Calculated properties

crystal, space group, system, method, result
LiNaP2Se4, "Cm, monoclinic", using the NaLiAs2Se4 cell parameters, PBEsol, mean nearest-neighbour distance 2.369 Å; first-shell ⟨d⟩ at the P site 2.454 Å
NbBi2LiO6, "Pm, monoclinic", "(010)-plane biaxial strain: +3%, cell clamped out of plane", PBEsol, mean nearest-neighbour distance 2.031 Å; smallest first-neighbour distance of lithium 1.974 Å; first-shell Li bond distance (max.) 2.176 Å
LaSb2As3, "P-6m2, hexagonal", "(10-10)-plane biaxial strain: +1.5%, cell clamped out of plane", r2SCAN, mean nearest-neighbour distance 2.969 Å; smallest first-neighbour distance of arsenic 2.930 Å; first-shell As bond distance (max.) 3.105 Å
TaSiCSn, "Pmm2, orthorhombic", "-1.5% strain along the [001] axis, no transverse cell relaxation", PBE, mean nearest-neighbour distance 2.131 Å; smallest first-neighbour distance of tantalum 2.679 Å; first-shell Ta bond distance (max.) 3.101 Å
GaIn3Se3S, "P3m1, trigonal", "(0001)-plane biaxial strain: +2.25%, cell clamped out of plane", PBE+D3(BJ), mean nearest-neighbour distance 2.610 Å; smallest first-neighbour distance of gallium 2.557 Å; first-shell Ga bond distance (max.) 2.643 Å
ordered In0.75Al0.25N, "R3m, rhombohedral", "(10-10)-plane biaxial strain: -3%, cell clamped out of plane", PBEsol, mean nearest-neighbour distance 2.011 Å; smallest first-neighbour distance of nitrogen 1.830 Å; first-shell N bond distance (max.) 2.134 Å
AlCu3Pd3Fe, "P-4m2, tetragonal", "(001)-plane biaxial strain: +2.4%, cell clamped out of plane", PBEsol, mean nearest-neighbour distance 2.648 Å; smallest first-neighbour distance of iron 2.675 Å; first-shell Fe bond distance (max.) 2.738 Å
GeBi2Sb2Te7, "P3m1, trigonal", "+1.5% shear, axes [1-100] and [0001]", rev-vdW-DF2, mean nearest-neighbour distance 3.045 Å; smallest first-neighbour distance of germanium 2.990 Å; first-shell Ge bond distance (max.) 3.019 Å
Sn2TiS6, -, "nanosheet, biaxially strained in plane by +1.5%", PBE, mean nearest-neighbour distance 2.529 Å; distance between the outermost atomic planes 2.937 Å; smallest first-neighbour distance of titanium 2.480 Å; first-shell Ti bond distance (max.) 2.503 Å
ZrHfY2O7, "Cm, monoclinic", using the Y2HfTiO7 cell parameters, PBE, mean nearest-neighbour distance 2.041 Å; mean distance d_avg of the 5 nearest atoms from the Zr site 2.030 Å
Ti3Se2O4, C2, "+3% biaxial strain in the (001) plane, other dimensions held", PBE, mean nearest-neighbour distance 1.961 Å; smallest first-neighbour distance of selenium 2.423 Å; first-shell Se bond distance (max.) 2.450 Å
ordered W0.5Mo0.5N, "C2/m, monoclinic", "+1% strain along the [010] axis, no transverse cell relaxation", PBE, mean nearest-neighbour distance 2.179 Å; smallest first-neighbour distance of tungsten 2.161 Å; first-shell W bond distance (max.) 2.199 Å
ordered Sn0.5Si0.5O2, "C2, monoclinic", "(100)-plane biaxial strain: +3%, cell clamped out of plane", PBE, mean nearest-neighbour distance 1.771 Å; smallest first-neighbour distance of oxygen 1.632 Å; first-shell O bond distance (max.) 1.979 Å
GaInO3, "R3c, rhombohedral", "(0001)-plane biaxial strain: +1.6%, cell clamped out of plane", PBEsol, mean nearest-neighbour distance 1.998 Å; smallest first-neighbour distance of indium 2.140 Å; first-shell In bond distance (max.) 2.261 Å
ReMoSe4, -, "nanosheet, biaxially strained in plane by +1%", PBEsol, mean nearest-neighbour distance 2.504 Å; distance between the outermost atomic planes 3.549 Å; smallest first-neighbour distance of selenium 2.484 Å; first-shell Se bond distance (max.) 2.583 Å
Hf2ZrMoN4, P3m1, "+2% biaxial strain in the (0001) plane, other dimensions held", PBEsol, mean nearest-neighbour distance 2.259 Å; smallest first-neighbour distance of molybdenum 2.228 Å; first-shell Mo bond distance (max.) 2.294 Å